DFT results

WPtGe (space group P-62m)
functional: rSCAN
ΔEf: 0.13 eV per atom